Calculated properties

V₂N (divanadium nitride) [P3̄1m], Zr at the vanadium position (Zr_{V}), chemical potentials bounded by the elemental phases or spontaneous vacancy formation, competing compounds not considered by r2SCAN meta-GGA (remark: not checked against measurements) => dissolution energy of Zr from bulk Zr (V-rich) 0.62 eV, dissolution energy of Zr from bulk Zr (N-rich) -1.03 eV